First-principles data

crystal & system & theory & remark & minimum bond distance r_min(Si–Si) [angstrom] & largest bonded Si–Si distance [angstrom] & substrate–adsorbate bond distance d(Si–C) [angstrom] \\
\hline
Cl/Si(111) (1 ML, one Cl on each top Si) & surface Si atom (bonded to 3 Si, and to C of the adsorbate; 2.0 Å below the adsorbate-free surface's top heavy atom) beside reacted AlMe2(OiPr) (split into C4H10AlClO (with Cl from the slab, with no bond to the surface) and CH3 (on Si)), adsorbed at an areal density of 0.87/nm² & r²SCAN+rVV10 & other products may be lower & 2.35 & 2.36 & 1.88 \\